First-principles data

According to optB88-vdW, Fe4S2TeSe (P4mm, No. 99) (remark: doubtful: it includes the strain energy of another functional's geometry) has an energy of mixing from Fe2SSe and Fe2STe in the P4mm structure of 0.874 meV/atom.